{"formula": "amorphous InGaZnO4 (cooled at 270 K/ps)", "case": "O atom (bonded to 1 In and 2 Ga; 2.56 Å from the defect) at an O vacancy holding two H (charge 0; as two H on metals; the missing O was bonded to 1 In, 1 Ga and 2 Zn; nearest metals Ga at 1.8 Å, Zn at 2.0 Å, In at 2.2 Å, Zn at 2.3 Å and In at 3.6 Å)", "xc": "DFT (r2SCAN)", "remark": "not checked against measurements; a learned potential made the glass; with the core hole its sign may differ", "initial-state O 1s binding-energy shift (relative to its element's mean in the defect-free film) [eV]": 0.53, "initial-state O 1s binding-energy shift (relative to the same atom without the defect) [eV]": -0.08}